Compound  Space group  Theory  Result
Ba4Zn3Si5  P-6m2, no. 187  DFT (r2SCAN)  11 component of the elastic stiffness tensor in Voigt notation 83.4 GPa; 13 component of the elastic stiffness tensor in Voigt notation 29.6 GPa; 33 component of the elastic stiffness tensor in Voigt notation 87.9 GPa; 44 component of the elastic stiffness tensor in Voigt notation 34.4 GPa
NbCr2Si6  C222, no. 21  DFT (r2SCAN)  11 component of the elastic stiffness tensor in Voigt notation 369 GPa; 12 component of the elastic stiffness tensor in Voigt notation 63.4 GPa; 13 component of the elastic stiffness tensor in Voigt notation 83.7 GPa; 22 component of the elastic stiffness tensor in Voigt notation 399 GPa; 23 component of the elastic stiffness tensor in Voigt notation 91.1 GPa; 33 component of the elastic stiffness tensor in Voigt notation 427 GPa